Computed values

We ran r2SCAN ΔSCF on r2SCAN+rVV10 geometries on a surface Zr atom (bonded to 7 O, and to O of the adsorbate; 1.7 Å below the adsorbate-free surface's top heavy atom) beside adsorbed atomic O on hydroxylated monoclinic ZrO2(-111), with 4.5 bridging OH per nm² (coverage 0.75 per nm²) (remark: its lab check passed, but had no case like this; its calibration, in a metal, may not carry over; a bond of the surface opens; less sure for a transition metal in a compound) and found that its Zr 3d5/2 core-level binding energy (CLBE, from the surface's pre-adsorption vacuum level, aligned to one measured peak) is 186.29 eV.
When a Zr atom (bonded to 4 O, and to O of the surface) of intact adsorbed Zr(OiPr)4 on α-cristobalite SiO2 (101) with silanol number αOH = 4.9 nm⁻² (single silanols) (coverage 0.61 per nm²) is calculated with HSE06 ΔSCF on r2SCAN+rVV10 geometries (remark: its lab check passed, but had no case like this; its calibration, in a metal, may not carry over; at best metastable, as a reacted form is lower; less sure for a transition metal in a compound), the Zr 3d5/2 core-level binding energy (CLBE, from the surface's pre-adsorption vacuum level, aligned to one measured peak) is 186.64 eV.